Simulation summary

Crystal; Space group; Case; Theory; Remark; Result
LaBiGa2O6; R3, rhombohedral; -; CAM-B3LYP+SOC; -; lowest zone-centre optic mode frequency (negative when imaginary) 75.01 cm^-1
NaGaIn2F6; R-3m, rhombohedral; -; HSE06; -; lowest zone-centre optic mode frequency (negative when imaginary) 23.26 cm^-1
CoPdCu2In; P3m1, trigonal; -; r²SCAN; not the ground state; lowest zone-centre optic mode frequency (negative when imaginary) 105.7 cm^-1
Mo2W5; R-3m, rhombohedral; -; HSE06; -; lowest zone-centre optic mode frequency (negative when imaginary) 150.7 cm^-1
BeCd3S4; P-43m, cubic; -; BLYP+D3(BJ); -; "lowest zone-centre optic mode frequency (negative when imaginary) 50.97 cm^-1; direction-averaged optical dielectric constant 5.977; isotropically averaged refractive index n(λ → ∞) 2.445; birefringence Δn (n_e − n_o) 0.000"
NiGaP; F-43m, cubic; -; MACE-MPA-0 (machine-learned potential); -; lowest zone-centre optic mode frequency (negative when imaginary) 165.8 cm^-1
In2SnTe; I-42d, tetragonal; -; r²SCAN; -; "lowest zone-centre optic mode frequency (negative when imaginary) 35.90 cm^-1; average κ_L at room temperature 4.374 W/m-K; in-plane (⊥ c) lattice thermal conductivity at room temperature 4.468 W/m-K; κ_ph ∥ c at room temperature 4.186 W/m-K; κ_l,avg (300 K, no isotope scattering) 4.410 W/m-K"
SrCaTe2; P4/mmm, tetragonal; -; PBEsol; -; "lowest zone-centre optic mode frequency (negative when imaginary) 49.03 cm^-1; average κ_L at room temperature 6.746 W/m-K; in-plane (⊥ c) lattice thermal conductivity at room temperature 6.838 W/m-K; κ_ph ∥ c at room temperature 6.563 W/m-K; κ_l,avg (300 K, no isotope scattering) 6.887 W/m-K"
BaSrCa2Sb2O; I4mm, tetragonal; -; SevenNet-0 (machine-learned potential); -; lowest zone-centre optic mode frequency (negative when imaginary) 53.09 cm^-1
Al2STe2; Imm2; -; PET-OMAD-S (machine-learned potential); -; "lowest zone-centre optic mode frequency (negative when imaginary) 72.73 cm^-1; average κ_L at room temperature 4.640 W/m-K; κ_l,avg (300 K, no isotope scattering) 4.749 W/m-K"
ScAg2Ga2; I4/mmm, tetragonal; cell parameters taken from YAg2Ga2; PET-MAD-S 1.6 (machine-learned potential); -; lowest zone-centre optic mode frequency (negative when imaginary) 67.69 cm^-1
Cd4ZnSTe4; R3m, rhombohedral; (11-20)-plane biaxial strain: -0.5%; Stillinger-Weber (force field); -; lowest zone-centre optic mode frequency (negative when imaginary) 31.44 cm^-1
YPb2BiO6; C2/m; -; PBEsol; -; "lowest zone-centre optic mode frequency (negative when imaginary) -41.59 cm^-1; direction-averaged optical dielectric constant 6.385; isotropically averaged refractive index n(λ → ∞) 2.527"
Lu3GaN; Pm-3m; -; PBEsol; -; "lowest zone-centre optic mode frequency (negative when imaginary) 103.1 cm^-1; electron-phonon mass enhancement parameter λ 0.238; electron mean free path at room temperature 9.449 nm"
Lu6N3S2O; C2/m, monoclinic; -; r²SCAN; -; lowest zone-centre optic mode frequency (negative when imaginary) 86.45 cm^-1
AgSnGaF6; P3, trigonal; +3% biaxial strain in (0001), no Poisson relaxation; PBEsol; -; "lowest zone-centre optic mode frequency (negative when imaginary) 66.43 cm^-1; direction-averaged optical dielectric constant 3.120; isotropically averaged refractive index n(λ → ∞) 1.766; birefringence Δn (n_e − n_o) -0.108"
SiGe9; I-4m2, tetragonal; +0.8% strain applied along the [110] axis; Tersoff (force field); -; lowest zone-centre optic mode frequency (negative when imaginary) 80.83 cm^-1
CaRuPtSi2; I-4m2; -; MACE-MPA-0 (machine-learned potential); -; lowest zone-centre optic mode frequency (negative when imaginary) 132.3 cm^-1
B20 RuGe; P213; +2% uniaxial strain along [111], other dimensions held; PET-OMat-S (machine-learned potential); -; lowest zone-centre optic mode frequency (negative when imaginary) 101.4 cm^-1
CuIn3Sb2Te2; P-4m2, tetragonal; -3% uniaxial deformation along [100], cell otherwise fixed; r²SCAN; -; lowest zone-centre optic mode frequency (negative when imaginary) 33.00 cm^-1
Bi2OS2; P4/nmm, tetragonal; (001)-plane biaxial strain: +2%; HSE06+D3; -; lowest zone-centre optic mode frequency (negative when imaginary) -85.65 cm^-1
PtZnF4; I-4, tetragonal; -; vdW-DF3-opt1; -; lowest zone-centre optic mode frequency (negative when imaginary) 57.35 cm^-1
HfPd; P4/nmm, tetragonal; -; SOGGA; -; lowest zone-centre optic mode frequency (negative when imaginary) 109.6 cm^-1
InNiF6; R-3, rhombohedral; -1.5% strain applied along the [0001] axis; PET-OMat-S (machine-learned potential); -; lowest zone-centre optic mode frequency (negative when imaginary) 117.4 cm^-1
TaNbPt; Fmmm; -; PBEsol; -; "lowest zone-centre optic mode frequency (negative when imaginary) 83.46 cm^-1; electron-phonon mass enhancement parameter λ 0.480; electron mean free path at room temperature 3.324 nm"
AuGaS2; I-42d, tetragonal; -; rev-vdW-DF2; -; lowest zone-centre optic mode frequency (negative when imaginary) -46.05 cm^-1
Hg2BrI; P4_2cm, tetragonal; -; rVV10; -; lowest zone-centre optic mode frequency (negative when imaginary) -61.47 cm^-1
NiAu2Cu; Pmmm, orthorhombic; -; PBEsol; doubtful: it relaxed to a cell whose proportions differ from the given one's by over 8%; lowest zone-centre optic mode frequency (negative when imaginary) 78.21 cm^-1
BaHg2; Imma, orthorhombic; cell parameters taken from BaIn2; PBEsol; -; lowest zone-centre optic mode frequency (negative when imaginary) 25.66 cm^-1
La2AlGa; Amm2, orthorhombic; cell parameters taken from La2AlSi; r²SCAN; -; lowest zone-centre optic mode frequency (negative when imaginary) 72.68 cm^-1
1T-hafnium diselenide; -; [1-100], [0001] shear strain component = +4.5%; HSE06+D3; -; lowest zone-centre optic mode frequency (negative when imaginary) 104.6 cm^-1
manganese aluminum germanide (MnAlGe); Pnma, orthorhombic; cell parameters taken from MnAlSi; PET-OMat-S (machine-learned potential); -; lowest zone-centre optic mode frequency (negative when imaginary) 135.8 cm^-1